YbRhGe(101) surface (space group Pnma, No. 62); r2SCAN; work function φ: 2.84 eV
CaGaGeH (space group P3m1, No. 156); HSE06; computed energy band gap: 0.92 eV
Ir2Be (space group I4/mcm, No. 140); PBE; cell volume per atom: 12.3 Å^3/atom
Ba center in 6-nm-thick Ga23In13N36; drift-diffusion with HSE06 capture coefficients and radiative matrix elements, and fixed Auger coefficients; η_IQE(J = 1000 A/cm²): 26.2 %
SnS doped to 10^19.6 cm⁻³ with sodium, grown at 500 °C in 10^−4 bar of hydrogen with the anion chemical potential a fraction 1 of the way from the anion-poor to the anion-rich limit, and subsequently annealed at 350 °C; HSE (33% exact exchange) defect energies in mass action (remark: hydrogen from H2 or its compound with the anion, whichever gives it the lower chemical potential); log₁₀(p/cm⁻³): 19.61; log₁₀(compensating charge density/cm⁻³): 15.31; log10 of the solid solubility limit in atoms/cm³: 19.77; supersaturation of the dopant: -0.0577 eV
Zn(BF4)F (space group C2/c); r2SCAN; cell volume per atom: 12.5 Å^3/atom
Cu5Ga (space group C2/m); r2SCAN; cell volume per atom: 11.9 Å^3/atom
InP: InP with 1 Si and 2 H added, and 2 In removed, structure bb84a5; PBEsol; relative energy (starting structure = 0): 1.13 eV
TaS2Cl2 (space group C2/m, No. 12); HSE06; computed minimum direct band gap: 2.29 eV
KGaGeTe4 (space group I-4); r2SCAN; net magnetic moment μ: 0.00 μ_B/atom
Sr6Ni4Ga2O17 (space group C2221, No. 20), NM calculation; r2SCAN+U; ΔEf: -2.08 eV/atom
Be4TeSe3 (space group P3m1); vdW-DF-cx; ΔEf: -0.68 eV/atom